{"compound": "ordered Mg0.75Zn0.25O", "space_group": "Cmmm, No. 65", "system": "-3% biaxial strain in the (001) plane, other dimensions held", "method": "GGA-PBEsol", "lowest optical phonon frequency at Γ (imaginary shown as negative) [cm-1]": 175.0}
{"compound": "cubic perovskite BaMoO3", "method": "r²SCAN", "lowest optical phonon frequency at Γ (imaginary shown as negative) [cm-1]": 145.0}